We ran DFT-PBE on orthorhombic MoO9Te2 (Cmmm) and found that its lattice constant a is 7.319 Å, its lattice constant b is 12.83 Å, its lattice constant c is 3.823 Å, its density is 4.581 g/cm³ and its mean distance to the nearest neighbour is 1.915 Å.
We ran DFT-PBEsol on monoclinic CdCu2O4Sn (C2/m) ((001) in-plane biaxial strain of +1%) and found that its lattice constant a is 11.92 Å, its lattice constant b is 3.275 Å, its lattice constant c is 5.844 Å, its density is 6.278 g/cm³, its mean distance to the nearest neighbour is 1.928 Å and its strain normal to the (001) plane is -1.111 %.